Computed values

Compound; Symmetry; Functional; Remark; Harmonic average of the effective mass of holes over crystal directions [mₑ]
O₈Ta₂Zn₃; No. 64; r2SCAN; doubtful; 2.669
SrZnB2O5; C2; LDA; doubtful; 2.529